gaseous (CH2SiCl2)2⁺, doublet, cation of: 1,1,3,3-tetrachloro-1,3-disilacyclobutane by ωB97X-D3(BJ) → lowest Hirshfeld spin population on one CH2 group 0.00, highest Hirshfeld spin population on one CH2 group 0.57